Computed values

Within r²SCAN+rVV10, an I atom (bonded to Hf) of intact adsorbed HfI4 on bare (-111) surface of monoclinic HfO2 (coverage 0.76 per nm²) is found to have a d_I-Hf of 2.74 angstrom and a height z (z = 0 at the top heavy atom of the adsorbate-free surface) of 3.9 angstrom.